Simulation summary

r2SCAN shifted to the HSE06 gap run on orthorhombic MgCsH₃ finished: long-wavelength index of refraction = 1.78, optical dielectric constant = 3.17, n(589 nm) = 1.83, birefringence Δn at long wavelengths = 0.015, double refraction for 589 nm light = 0.017, Abbe coefficient = 24